Calculated properties

r²SCAN run on Ge-I, defect pair of substitutional Si and the F interstitial (Si_Ge–Fᵢ), at the measured lattice, charge -1, atom: Si with 1 F at 1.79 Å and 4 Ge at 2.41 to 2.54 Å, part of the defect finished: Bader charge of Si (ground state) = 0.97 e
r²SCAN run on alpha-quartz SiO2 [P3221], S on O's site next to a vacancy of O, charge 0, atom: Si with 2 O at 1.62 to 1.63 Å, 1 S at 2.09 Å and 1 Si at 2.39 Å, 1.3 Å from the defect finished: Bader charge of Si (ground state) = 2.31 e, change in the Bader charge of Si (from the perfect crystal) = -0.92 e